gaseous ZrCl4(PMe3) (name: tetrachloro(trimethylphosphine)zirconium) was studied in binary-encounter-Bethe (BEB) theory on G0W0 levels//ωB97X-D3(BJ) (remark: not checked against measurements), where its total electron impact ionisation cross-section at 70 eV equals 31.3 Å², its total electron impact ionisation cross-section at 100 eV equals 29.9 Å², its total electron impact ionisation cross-section at 200 eV equals 23.1 Å², its total electron impact ionisation cross-section at 500 eV equals 13.2 Å² and its total electron impact ionisation cross-section at 1000 eV equals 7.91 Å².
Si–Si bond scission in SiH3-SiH3 (Si cluster model) by aqueous NH2O⁻ (3 further explicit waters, etchant at 1 mol/L, associative path) was studied in LC-ωPBE-D3(BJ)/SMD//B3LYP-D4 (remark: this method missed its lab check; the change with temperature is unreliable), where its common logarithm of the transition-state theory (TST) rate per bond per second in 1 molar etchant at 80 °C equals 2.8.
Within binary-encounter-Bethe (BEB) theory on G0W0 levels//ωB97X-D3(BJ), gaseous SeF3 (name: selenium trifluoride) (remark: not checked against measurements) is found to have an electron kinetic energy at the ionisation cross-section peak (E_peak) of 104 eV.
Within transition-state theory on r2SCAN+rVV10, the reaction Ge-H* + AlCl3 → Ge-Cl* + AlHCl2 (ligand's swap with surface hydrogen) on 2×1-reconstructed Ge(100) with each dimer atom terminated by one H (1.28 nm² cell) (remark: not checked against measurements; the products lie above the transition state) is found to have a log10 r (r in s⁻¹ per free site), from the gas phase at 1 Torr and 100 °C of 1.1, a log10 r (r in s⁻¹ per free site), from the gas phase at 1 Torr and 200 °C of 1.1, a log10 r (r in s⁻¹ per free site), from the gas phase at 1 Torr and 300 °C of 1.2, a log10 r (r in s⁻¹ per free site), from the gas phase at 1 Torr and 400 °C of 1.3, a lg(k/s⁻¹), adsorbed state → TS, at 100 °C of 1.5 and a lg(k/s⁻¹), adsorbed state → TS, at 200 °C of 3.9.
Within DD-PBE0 on HSE06 geometries, a substitutional Au atom (Au_{C}) in carbon (#227) (charge 0, spin 3/2, about Td symmetry, nucleus: Au with 4 C at 1.91 Å, part of the defect and with the most spin) (remark: transition-metal guests' couplings missed their lab check; the orbital term is left out, and may be large) is found to have an A_iso(¹⁹⁷Au) of -74.2 MHz and a ¹⁹⁷Au hyperfine anisotropy parameter (A_∥ − a_iso)/2 of 0.00 MHz.
A C–O defect pair (C_{i}–O_{i}) in 4H-silicon carbide (4H polytype, charge -1, Cs symmetry, local vibrational mode: the 4th highest of 5 found about its light atoms, mostly of atoms other than the defect's C and O, in a phonon gap) was studied in r2SCAN, where its largest single-atom fractional contribution to the kinetic energy of the mode among 3 nearby carbon atoms equals 0.20, its mode KE fraction on one Si (1.92 Å from defect O) equals 0.15, its squared amplitude of the normalised mass-weighted eigenvector on a nearby C atom (2nd largest value among 3 such atoms) equals 0.11, its squared amplitude of the normalized mass-weighted eigenvector on a nearby C atom (3rd largest value among 3 such atoms) equals 0.08, its fractional contribution of the defect's carbon atom to the kinetic energy of the mode equals 0.06 and its E_kin(atom)/E_kin(mode) for one C at 1.41 Å from the defect C equals 0.05.
an O vacancy near the interface of HfO2/SiO2 on Si(001) (model 2) (3.1 Å into the amorphous HfO2 from interface 3, the second interface of SiO2 with HfO2, at a site bonded to 3 Hf) was studied in HSE06 (remark: one site in one model; a nearby site is lower; a lower state of another sort isn't counted; includes a wider rearrangement of the stack; not converged with the cell's size; a lower structure may be missing; this method missed its lab check), where its effective correlation energy U_eff at charge state +1 equals 0.42 eV.
Within r2SCAN, an In atom (bonded to 7 O; 2.98 Å from the defect) at an O vacancy holding one H (charge -1; as H on metal; the missing O was bonded to 3 In and 1 Zn; nearest metals In at 1.8 Å, In at 2.1 Å, Zn at 2.2 Å, In at 2.3 Å and Ga at 3.2 Å) in a-In–Ga–Zn–O with cation ratio In:Ga:Zn = 2:1:1 (remark: not checked against measurements; a learned potential made the glass; it may ionize in a larger cell; metals trap two of the electrons, and in HSE06 such forms are almost never as stable as charge +1; without the cell's charged background, about 0.2 eV higher per unit of positive charge; with the core hole its sign may differ) is found to have an In 1s BE shift (initial state only) vs. mean In BE of the defect-free film of 0.13 eV and an initial-state contribution to the In 1s binding energy shift, referenced to the same atom with no defect present of -0.01 eV.
Within binary-encounter-Bethe (BEB) theory on Hartree-Fock orbitals with an ωB97M-V threshold, gaseous GeClI (name: chloroiodogermylene) (remark: this method missed its lab check) is found to have a maximum total electron-impact ionization cross section of 12.0 Å².
Within PBEsol on HSE06 geometries, interstitial Ag (Ag_{i}) in baddeleyite-type hafnium oxide (charge +2, spin 1/2, about Ci symmetry, nucleus: O with 1 Ag at 2.07 Å and 3 Hf at 2.13 to 2.23 Å, 2.07 Å from the atom with the most spin, mean of 2 alike) is found to have a Fermi contact hyperfine coupling a_iso of ¹⁷O of -23.6 MHz, an anisotropic ¹⁷O hyperfine coupling constant b (A∥ = a + 2b) of -24.3 MHz, an e²qQ/h for ¹⁷O of -4.36 MHz and a Voronoi atomic spin population ρ of 0.148 electrons.
Within r2SCAN+rVV10, H2 (one molecule) on pristine free-standing single-layer 1H-WS2 (in its physisorption well) is found to have a theoretical zone-center energy gap in a periodic sheet of 81 atoms of 1.95 eV.
solid Zr(C17H29)(C7H7) (C17H29 has SMILES CC(C)(C)c1cc(C(C)(C)C)[c-](C(C)(C)C)c1, C7H7 has SMILES C1=CC=C[CH-]C=C1) (molecular crystal, space group P21/c, 4 formula units per primitive cell) was studied in rev-vdW-DF2, where its D_calc equals 1.330 g/cc and its lattice parameter along the unique axis equals 20.988 Å.